DFT results

With hybrid DFT (HSE06), we obtain for Hf₂CuGe₂ in C2/m (remark: doubtful: it includes the strain energy of another functional's geometry) a formation energy of -0.60 eV/atom.
With DFT (LDA), we obtain for La₂YCu₃O₆ in C2/m (remark: doubtful: it includes the strain energy of another functional's geometry) a formation energy of -2.48 eV/atom.
Calculations on TaMnNi₃Rh₃ in Amm2 with r²SCAN+rVV10 (remark: doubtful: it includes the strain energy of another functional's geometry) yield a formation energy of -0.36 eV/atom.
Calculations on a 2D sheet of TaMo₃Se₈ in Pm (layer number N = 1) with MACE-MPA-0 (machine-learned potential) (remark: doubtful: it includes the strain energy of another functional's geometry) yield a formation energy of -0.72 eV/atom.
With OFR2, we obtain for Ti2V2Ir in I4/mmm (remark: doubtful: it includes the strain energy of another functional's geometry) a formation energy of -0.46 eV/atom.
Calculations on WRh₅ in P6̄2m with r²SCAN+D3(BJ)-ATM+SOC (remark: doubtful: it includes the strain energy of another functional's geometry) yield a formation energy of -0.17 eV/atom.
With WC, we obtain for LaCoC₂ in Cc (remark: doubtful: it includes the strain energy of another functional's geometry) a formation energy of -0.33 eV/atom.
Calculations on B₄As₃P in P4̄3m with LAK yield a formation energy of -0.18 eV/atom.
Calculations on TiNiSi₂ in P4/nmm with hybrid DFT (HSE06) (remark: doubtful: it includes the strain energy of another functional's geometry) yield a formation energy of -0.60 eV/atom.
Calculations on RbNiInCl₆ in P312 with hybrid DFT (HSE06) yield a formation energy of -1.47 eV/atom.
Calculations on Ba4Sr3CaBi4 in I-42m with PET-OMat-S (machine-learned potential) yield a formation energy of -0.72 eV/atom.
With DFT (r2SCAN), we obtain for CrCoP in Pnma (remark: doubtful) a formation energy of -0.54 eV/atom.